Simulation summary

Formula, Symmetry, Case, Theory, Remark, Result
RbNa₂CuO₂, I4mm, -, DFT (PBEsol), -, calculated minimum vertical band gap 1.898 eV
LiTa₃O₈, Cm, -, SCAN+rVV10, -, heat of formation -2.99 eV atom⁻¹
TiV₂MoSe₆, R3, -, PBEsol+SOC, doubtful, D(E) averaged from about 0.2 eV below to about 0.2 eV above EF 0.626 states/eV per atom; largest atomic spin magnetic moment 1.783 μ_B; largest orbital moment magnitude on any atom 0.027 μ_B
Zn5AgSi, P4/mmm, -, HISS, without LO-TO splitting, highest Γ-point phonon frequency 283 1/cm
InAl₃P₂As₂, Cm, -, DSH, -, calculated band gap 2.36 eV
InGa2AlN2As2, Pm, at 6 GPa, r2SCAN meta-GGA, without LO-TO splitting, highest Γ-point phonon frequency 591 1/cm
Si₆CSn₃Ge₂, C2, -, PET-OMAD-S (machine-learned potential), -, heat of formation 0.21 eV atom⁻¹
BaSc₂Mg, Fm3̄m, -, DFT (PBEsol), -, D(E) averaged from about 0.2 eV below to about 0.2 eV above EF 2.153 states/eV per atom; average band velocity magnitude at EF 1.578 10⁵ m/s; Hill shear modulus 11.27 GPa; E_VRH 30.16 GPa; elastic stiffness coefficient c11 34.20 GPa; elastic stiffness coefficient c12 29.47 GPa
NiAl₄Sn, P4/mmm, -, PET-OMat-S (machine-learned potential), -, average volume per atom 18.9 A^3/atom
WRu₅Al₄, P4/mmm, -, HSE06 hybrid DFT, -, average volume per atom 13.5 A^3/atom
Li₃MoO₃F₃, R3, under an applied pressure of 1.5 GPa, r2SCAN meta-GGA, -, average volume per atom 10.0 A^3/atom
CsTlCu₂BrCl₃, P1, -, PET-OMAD-S (machine-learned potential), -, average volume per atom 30.8 A^3/atom
PbCd₂Te₃, Cc, -, HISS+SOC, -, calculated band gap 1.67 eV
NaSnGaF6, P312, -, optB88-vdW, doubtful: it includes the strain energy of another functional's geometry, heat of formation -2.72 eV atom⁻¹
Nb₄TaCN₄, P6̄m2, -, DFT (PBEsol), -, "min. optical phonon freq. at Γ (imag. as negative) 97.96 1/cm; ρab (phonon-limited, 300 K) 15.82 μΩ·cm; phonon contribution to the c-axis resistivity at room temperature 62.85 μΩ·cm; EPC constant λ 0.197; electron MFP at room temperature 10.37 nm"
Cu₂HgSnSe₂Te₂, Fmm2, uniaxial strain ε = -0.5% along [010], r2SCAN meta-GGA, -, average volume per atom 27.4 A^3/atom